Compound	Symmetry	Theory	Remark	Result
Sc4Ir2PtZn	R-3m	r2SCAN	-	C11 230 GPa; C12 108 GPa; C13 98.1 GPa; C33 240 GPa; C44 53.3 GPa; C14 -12.9 GPa
Ca2NiCuGa	Imm2	r2SCAN	-	C44 27.2 GPa; C55 45.9 GPa; C66 18.5 GPa
CsCuS4	P212121	r2SCAN+rVV10	-	C11 86.8 GPa; C12 10.4 GPa; C13 7.2 GPa; C22 29.8 GPa; C23 9.8 GPa; C33 32.7 GPa
LaRhIr2B	P4/mmm	r2SCAN	-	C11 364 GPa; C12 132 GPa; C13 124 GPa; C33 313 GPa; C44 51.7 GPa; C66 71.9 GPa
Ca(H2PO4)2·H2O	P-1	r2SCAN+rVV10	-	C45 -3.6 GPa; C46 3.3 GPa; C56 -5.7 GPa
CuMn2V3(PO4)6	P1	r2SCAN+U	-	C11 196 GPa; C12 117 GPa; C13 86.3 GPa; C22 178 GPa; C23 99.2 GPa; C33 201 GPa
HfCuBi	Pmma	r2SCAN+rVV10	elastically unstable	C44 -7.1 GPa; C55 14.4 GPa; C66 34.4 GPa
Y4GeAs2S	P2/m	r2SCAN	-	C46 15.6 GPa